Computed values

Crystal & System & Functional & Remark & Energy difference between the polarities (polarized up minus down) [J/m²] \\
\hline
parallel-plate capacitor of wurtzite-type Al$_{0.67}$Sc$_{0.33}$N(0001) with both Pt(111) plates grounded & 8 cation planes thick, ordered alloy with zigzag chains of the rarer cation, fcc Pt strained to fit the film, abrupt single-domain model, with Sc in place of all the outermost cations at its top interface & PBEsol on r²SCAN+rVV10 geometries & not checked against measurements & -0.59 \\